Simulation summary

Compound, Space group, Functional, Remark, Computed energy gap [eV]
lithium copper ruthenium oxide LiCuRu4O8, F-43m, r2SCAN, -, 0.0
M'-type DyTaO4, -, r2SCAN, 4f levels left out, 4.6
SrZn2OTe2, R3m, r2SCAN, -, 2.1
barium cerium oxide Ba6CeO8, Fm-3m, HSE06, -, 4.2